DFT results

Q: What does HSE06 ΔSCF on r2SCAN+rVV10 geometries give for an N atom (in C4H12NO3Si; bonded to 2 C and Si; accepting an H bond from O) of the adsorbed product of the step O-SiMe2(NMe2)* + O3 → O-SiMe(NMe2)(OOOMe)* (earlier: SiMe2(NMe2)2 binds at O-H and loses NMe2 as HNMe2) on (101) face of alpha-cristobalite SiO2 carrying 4.9 hydroxyls per square nanometre as single silanols (coverage 0.61 per nm²) (remark: its lab check passed, but had no case like this; the product may have lower forms)?
A: The binding energy E_b of the nitrogen 1s level with respect to the vacuum level of the surface without adsorbates (calibrated to one measured line) is 404.56 eV.